Simulation summary

Task: estimate the optB88-vdW//r²SCAN+rVV10 result for the reaction [C4H9S]* + InMe3 → Me* + [C4H9S]InMe2 (InMe3 = trimethylindium) at a full inhibitor layer of butanethiol (bound by BuSH → C4H9S* + ½ H2; 5.6 per nm²), less one molecule per cell, on bare TiN(100) (1.78 nm² cell) (remark: not checked against measurements; from a constrained structure, not a true saddle; the products lie above the transition state; the reference layer relaxed to a lower form; the top may be a constrained point on the way into the layer).
Answer: transition-state energy relative to the separated reactants -0.06 eV

Q: What does HSE06-D3(BJ)//r²SCAN+rVV10 give for the reaction O-H* + HfCl4 → O-HfCl3* + HCl at a full inhibitor layer of (tert-butyl)(dimethylamino)dimethylsilane (bound by SiMe2(tBu)(NMe2) + H* → SiC6H15* + C2H7N; 2.1 per nm²), less one molecule per cell, on a-SiO$_{2}$ with an OH site density of 4.1 sites/nm² (1.45 nm² cell) (remark: not checked against measurements; one patch of a glass that a learned potential made; the slab has a lower form)?
A: The transition-state energy relative to the separated reactants is -0.67 eV, the barrier height measured from the adsorbed state is 0.59 eV, the shift of the transition-state energy by the inhibitor, inhibited less uninhibited surface, each at its best site is 0.06 eV, the reaction energy before product desorption, relative to the separated reactants is -0.83 eV and the reaction energy from the separated reactants to the separated products is -0.58 eV.

Task: estimate the RPBE//r²SCAN+rVV10 result for the reaction C12H28NSi* + H2 → SiMe2(nOct)(NMe2) + H* at a full inhibitor layer of (dimethylamino)dimethyl(octyl)silane (bound by SiMe2(nOct)(NMe2) → SiC12H28N* + ½ H2; 1.3 per nm²) on bare Cu(111) slab (1.48 nm² cell) (remark: r2SCAN+rVV10 missed its lab check on layers' densities and losses; crowded by its periodic images).
Answer: transition-state energy relative to the separated reactants 0.85 eV and largest barrier from a minimum on the path itself 0.93 eV

Q: What does rev-vdW-DF2//r²SCAN+rVV10 give for the reaction RuO4 → RuO3* + O* at a full inhibitor layer of (dimethylamino)dimethyl(octyl)silane (bound by SiMe2(nOct)(NMe2) → SiC12H28N* + ½ H2; 1.9 per nm²) on bare Ru(0001) (1.57 nm² cell) (remark: not checked against measurements; an unconfirmed saddle)?
A: The transition-state energy relative to the separated reactants is -4.64 eV and the shift of the transition-state energy by the inhibitor, inhibited less uninhibited surface, each at its best site is -0.10 eV.

Q: What does rev-vdW-DF2//r²SCAN+rVV10 give for the reaction [C6H4N3]* + HfCp(NMe2)3 → NMe2* + [C6H4N3]Hf(C5H5)(NMe2)2* (HfCp(NMe2)3 = (cyclopentadienyl)tris(dimethylamido)hafnium) at a full inhibitor layer of benzotriazole (bound by benzotriazole + OH* → C6H4N3* + H2O; 4.2 per nm²) on a-HfO$_{2}$ with an OH site density of 6.7 sites/nm² (1.19 nm² cell) (remark: not checked against measurements; a higher saddle may lie on the way; from a constrained structure, not a true saddle; one patch of a glass that a learned potential made)?
A: The transition-state energy relative to the separated reactants is 2.13 eV and the barrier height measured from the adsorbed state is 2.96 eV.

Task: estimate the r²SCAN+rVV10 result for the reaction [C4H9S]* + Hf(MeCp)2Me2 → Me* + [C4H9S]Hf(MeCp)2Me (Hf(MeCp)2Me2 = dimethylbis(methylcyclopentadienyl)hafnium) at a full inhibitor layer of butanethiol (bound by BuSH → C4H9S* + ½ H2; 6.1 per nm²) on bare W(110) slab (1.48 nm² cell) (remark: not checked against measurements; a structure isn't fully relaxed; an inhibitor lifts off the surface, over an unknown barrier; from a constrained structure, not a true saddle).
Answer: transition-state energy relative to the separated reactants 4.77 eV and barrier height measured from the adsorbed state 5.29 eV

Q: What does HSE06-D3(BJ)//r²SCAN+rVV10 give for the reaction Mo(CO)6 → Mo(CO)5* + CO at a full inhibitor layer of octylphosphonic acid (bound by OctPO3H2 → OctPO3H2*; 4.5 per nm²) on a-Al$_{2}$O$_{3}$ with an OH site density of 7.2 sites/nm² (1.11 nm² cell) (remark: not checked against measurements; a structure isn't fully relaxed; from a constrained structure, not a true saddle; one patch of a glass that a learned potential made; the reference layer relaxed to a lower form; the slab has a lower form)?
A: The transition-state energy relative to the separated reactants is 6.58 eV and the barrier height measured from the adsorbed state is 7.12 eV.